First-principles data

Within HSE06, SbI3 (space group P-31m) is found to have a calculated band-gap energy of 2.3 eV. In the lab, SbI3 (R-3) shows a band gap of 2.3 eV. GaScN2 (space group No. 156) (+3% biaxial strain in the (11-20) plane) was studied in GGA-PBEsol, where its calculated band-gap energy equals 1.9 eV. Within HSE06@PBE, ZnCd3S4 (space group No. 8) is found to have a calculated band-gap energy of 2.2 eV. Within HSE06@PBE, chlorargyrite (AgCl) (+1.5% shear strain between [001] and [110]) is found to have a calculated band-gap energy of 2.4 eV. Measurements on unstrained AgCl (Fm-3m) find a band gap of 3.25 eV.